{"compound": "polar orthorhombic hafnium(IV) oxide", "space_group": "Pca21, #29", "system": "indium replacing hafnium, charge +1, spin 1, about C1 symmetry, nucleus: O with 3 Hf at 2.06 to 2.15 Å, 2.73 Å from the atom with the most spin", "method": "r²SCAN on HSE06 geometries", "remark": "a lower, rearranged state exists; the electron may be partly the host's own; in a test radical the isotropic part was over 25% off the all-electron value", "isotropic ¹⁷O hyperfine coupling a [MHz]": -4.75, "axial ¹⁷O hyperfine coupling b (A∥ = a + 2b) [MHz]": -5.32}
{"compound": "reaction Mo(CH2CHCH2)Cp(CO)2* → Mo(CH2CHCH)Cp(CO)2* + H* on Mo(110) precovered with 9.1 CO per nm²", "system": "surface cell area 1.75 nm²", "method": "harmonic transition-state theory on r²SCAN+rVV10//rev-vdW-DF2", "remark": "the same calculation in rev-vdW-DF2 missed its lab check on clean surfaces' barriers; may be too fast, as any rise to the separated fragments isn't counted", "log10 of the forward rate constant in s⁻¹ (200 °C)": 9.1, "log10 of the forward rate constant in s⁻¹ (300 °C)": 9.9, "log10 of the forward rate constant in s⁻¹ (400 °C)": 10.5}
{"compound": "a-GaZnO (Ga:Zn = 5:1)", "system": "Zn atom (neighbours O at 1.92, 1.92 and 1.96 Å; H at 1.62 Å; nearest metal Ga at 2.85 Å; 1.62 Å from the defect) at interstitial H (charge -1; as H on metal; nearest metals Zn at 1.6 Å, Ga at 1.8 Å, Ga at 2.7 Å, Ga at 2.8 Å and Ga at 2.8 Å)", "method": "LAK on r²SCAN geometries", "remark": "such values missed their lab check; a learned potential made the glass; usually not the lowest form at this charge; the sign means little, as η is near 1", "quadrupole coupling C_Q of ⁶⁷Zn [MHz]": -9.1, "field-gradient asymmetry η": 0.92}
{"compound": "gas-phase reaction of V(N(CH3)2)4 with CH3OH to form V(N(CH3)2)3(CH3O) and HN(CH3)2", "method": "ωB97X-D3(BJ)", "reaction entropy at 298 K and 1 bar [J/(mol K)]": 29.4, "zero-point contribution to the reaction enthalpy [kJ/mol]": 2.9}
{"compound": "SiHI2 adsorbed on Si-terminated C54-TiSi2(111) precovered with 5.9 I per nm²", "system": "1.36 nm² cell", "method": "rev-vdW-DF2", "remark": "the surface itself rearranges; the layer rearranges into a higher form than its reference, and a lower one may exist; the layer has a lower arrangement that the search missed", "net Bader charge on the adsorbate [e]": -0.11, "work function change on adsorption [eV]": 0.09, "highest harmonic wavenumber of the adsorbate [cm-1]": 2135}
{"compound": "β-trisilicon tetranitride", "system": "rhodium replacing silicon, charge 0, spin 1/2, about Cs symmetry, nucleus: Si with 4 N at 1.71 to 1.72 Å, 3.11 Å from the atom with the most spin", "method": "r²SCAN on HSE06 geometries", "remark": "the isotropic part lacks core polarization", "isotropic ²⁹Si hyperfine coupling a [MHz]": -11.1, "axial ²⁹Si hyperfine coupling b (A∥ = a + 2b) [MHz]": -1.72}
{"compound": "perovskite CaTiO3 with 2 Sr for Ca and 2 Zr for Ti in 8 formula units", "system": "one quasi-random cell, stress-free, space group Cc, pseudocubic axes a ≤ b ≤ c", "method": "DFT-PBEsol", "remark": "not checked against measurements", "lattice constant a [Å]": 3.862, "lattice constant b [Å]": 3.862, "lattice constant c [Å]": 3.946, "volume per formula unit [Å³]": 58.85}
{"compound": "reaction Mo(N(CH3)2)4* + H* → Mo(N(CH3)2)3* + HN(CH3)2* on Mo/Si-terminated tetragonal MoSi2(110)", "method": "harmonic transition-state theory on optB88-vdW//rev-vdW-DF2", "remark": "the same calculation in rev-vdW-DF2 missed its lab check on barriers; the saddle is only one stage's, and another may be higher; DFT didn't follow the whole path", "log10 of the forward rate constant in s⁻¹ (200 °C, per site at unit coverages)": -1.6, "log10 of the forward rate constant in s⁻¹ (300 °C, per site at unit coverages)": 1.0, "log10 of the forward rate constant in s⁻¹ (400 °C, per site at unit coverages)": 2.8, "log10 of the backward rate constant in s⁻¹ (300 °C, per site at unit coverages)": -7.3}
{"compound": "bimolecular gas-phase exchange HfHF3 + AlH3 → HfH2F2 + AlH2F", "method": "PW6B95-D3(BJ)//ωB97X-D3(BJ)", "remark": "not checked against measurements", "reaction enthalpy at 298 K [kJ/mol]": 43.0}
{"compound": "gaseous Co(EtCp)(OH)", "system": "name: (ethylcyclopentadienyl)(hydroxo)cobalt", "method": "B2GP-PLYP-D3(BJ)//ωB97X-D3(BJ)", "remark": "the doublet is spin-contaminated, so the true gap may differ much", "electronic energy of the doublet relative to the quartet [eV]": 0.78}
{"compound": "bimolecular gas-phase exchange ZrF4 + BCl3 → ZrClF3 + BCl2F", "method": "PW6B95-D3(BJ)//ωB97X-D3(BJ)", "remark": "not checked against measurements", "transition-state enthalpy at 298 K (relative to the separated reactants, singlet path, step 1 of 2) [kJ/mol]": -7.5}
{"compound": "4H-carborundum", "system": "carbon-on-silicon antisite defect paired with vanadium replacing silicon, 4H polytype, charge 0, spin 1/2, on the quasi-cubic site of Si and the quasi-cubic site of Si, about C1 symmetry, nucleus: Si with 4 C at 1.87 to 1.89 Å, 3.06 Å from the atom with the most spin", "method": "r²SCAN on HSE06 geometries", "remark": "the isotropic part lacks core polarization", "isotropic ²⁹Si hyperfine coupling a [MHz]": -42.4, "axial ²⁹Si hyperfine coupling b (A∥ = a + 2b) [MHz]": -2.11}
{"compound": "a-GaZnO (Ga:Zn = 1:5)", "system": "Zn atom (neighbours O at 1.93, 1.95 and 2.03 Å; H at 1.64 Å; nearest metal Zn at 2.58 Å; 1.64 Å from the defect) at interstitial H (charge -1; as H on metal; nearest metals Zn at 1.6 Å, Zn at 1.7 Å, Zn at 3.1 Å, Zn at 3.5 Å and Ga at 3.5 Å)", "method": "DFT (r2SCAN)", "remark": "not checked against measurements; a learned potential made the glass; usually not the lowest form at this charge; includes a lasting rearrangement of the glass; without the cell's charged background, about 0.2 eV higher per unit of positive charge; with the core hole its sign may differ", "initial-state Zn 1s binding-energy shift (relative to its element's mean in the defect-free film) [eV]": 0.29, "initial-state Zn 1s binding-energy shift (relative to the same atom without the defect) [eV]": -0.36}
{"compound": "low-density a-InGaZnO4 (ρ = 5.53 g/cm³)", "system": "O atom (bonded to 1 Ga and 2 Zn; 3.48 Å from the defect) at interstitial H (charge +1; as a hydroxyl; nearest metals Ga at 2.3 Å, Zn at 2.4 Å, Zn at 2.5 Å, Zn at 2.5 Å and Ga at 2.9 Å)", "method": "HSE06 on r²SCAN geometries", "remark": "such values missed their lab check; a learned potential made the glass", "quadrupole coupling C_Q of ¹⁷O [MHz]": 5.61}
{"compound": "amorphous indium gallium zinc oxide with an atomic ratio of In:Ga:Zn = 1:4:1", "system": "O atom (of a hydroxyl; neighbours Ga at 1.89 Å (which has 4 O), In at 2.35 Å (6 O), Zn at 2.38 Å (5 O); H at 0.970 Å; 0.97 Å from the defect) at interstitial H (charge +1; as a hydroxyl; nearest metals Ga at 2.4 Å, In at 2.7 Å, Ga at 3.0 Å, Zn at 3.1 Å and Ga at 3.4 Å)", "method": "r²SCAN with half a core hole", "remark": "such values missed their lab check; a learned potential made the glass", "shift of the onset of the O K-edge absorption (relative to the same atom without the defect) [eV]": 2.54, "shift of the centroid of the O K-edge absorption (relative to the same atom without the defect) [eV]": 1.31}
{"compound": "titanium(III) nitride", "space_group": "Fm-3m, #225", "system": "(100) cleavage with Mo replacing Ti atoms at the fracture plane, 2.79 Mo/nm² (1 per 4 in-plane primitive cells), charge-neutral cell, cleavage between planes 2.12 Å apart, Ti and N outermost on both faces, Mo on the relaxed post-cleavage surface", "method": "DFT (r2SCAN)", "Bader charge of Mo [e]": 1.44, "shortest Mo-N distance [Å]": 2.016, "height of Mo above the outermost host atom [Å]": -0.27}
{"compound": "NiSi2", "space_group": "Fm-3m", "system": "randomly placed Pt atoms on Ni sites, 2.9 per 100 lattice sites, or 9% of the Ni sites", "method": "DFT-PBEsol", "density of states at the Fermi level [states/(eV atom)]": 0.30}
{"compound": "reaction C2H4* → 2 CH2* on Al-terminated D023-ZrAl3(110)", "method": "RPBE//rev-vdW-DF2", "activation barrier from the adsorbed reactant [eV]": 1.83, "energy of the transition state relative to the gas-phase reactant [eV]": 1.28}
{"compound": "rhombohedral perovskite lanthanum aluminium oxide", "system": "lanthanum monovacancy, spin magnetic moments of 5 and 4 μB in charge states +2 and +1, respectively", "method": "DD-r²SCAN", "remark": "from an extrapolated curve; such values missed their lab check", "relaxation energy (charge +2, from the geometry of charge +1) [eV]": 1.06, "Huang Rhys factor (charge +2, from the geometry of charge +1)": 32}
{"compound": "bilayer of a-HfO2 on top of a-In2O3", "system": "O atom (bonded to 1 H at 0.97 Å and 2 In at 2.10 to 2.22 Å; bonded to the added H; 3.0 Å into the amorphous In2O3 from the interface) at Al on In's site with added H (charge +1; 3.5 Å into the amorphous In2O3 from the interface) in a stack", "method": "HSE06 ΔSCF", "remark": "atoms' shifts narrowly missed their lab check; one small model of the interface; includes a wider rearrangement of the stack", "core-level O 1s binding-energy shift (relative to the mean line inside the amorphous In2O3 without the defect) [eV]": 1.35}
{"compound": "molybdenum hemicarbide", "space_group": "Pbcn, #60", "system": "chlorine in an interstitial position, ground-state interstitial configuration, 6 Mo + 3 C nearest neighbours of Cl, C host atoms displaced from ideal positions, HCl source with H2 by-product", "method": "DFT (r2SCAN)", "remark": "not checked against measurements; the lowest interstitial has a host atom off its site, which may take a high barrier to reach; in the undisturbed crystal it would dissolve less, bind to vacancies more strongly and perhaps move faster", "solution energy (without zero-point energy) [eV]": 5.85, "solution energy (with zero-point energy) [eV]": 5.87}
{"compound": "elemental ruthenium", "space_group": "P63/mmc, #194", "system": "ordered alloy formed by replacing 1 out of every 16 Ru atoms with Cu, neutral Ru15Cu supercell, space group P-6m2, uniaxial tension along [0001], all other stress components relaxed", "method": "DFT (r2SCAN)", "remark": "run without spin, though a magnetic state lies lower at the highest stress", "true tensile stress (at 12.5% tensile strain) [GPa]": 33.0, "true tensile stress (at 15% tensile strain) [GPa]": 32.6, "true tensile stress (at 17.5% tensile strain) [GPa]": 32.1}
{"compound": "the gas-phase protolysis IrH(CO)4 + HI → IrI(CO)4 + H2", "method": "ωB97X-D3(BJ)", "Ir-H distance (reacting bond in the first reactant) [Å]": 1.62, "Ir-H Mayer bond order (reacting bond in the first reactant)": 0.76, "Hirshfeld charge on the Ir in the first reactant [e]": -0.02, "H-I distance (reacting bond in the second reactant) [Å]": 1.61, "H-I Mayer bond order (reacting bond in the second reactant)": 0.99}
{"compound": "diamond-structure Ge (Fd-3m) in which Zn replaces 0.781% of the atoms (N_Zn = 3.4×10²⁰ cm⁻³)", "system": "periodic array of neutral dopants, at the undoped r2SCAN lattice, conduction band edge taken at L", "method": "DFT (r2SCAN)", "remark": "the same calculation in HSE06 missed its lab check", "change from spin-orbit coupling in the optical effective mass (undoped host with as many holes in rigid bands) [%]": 14}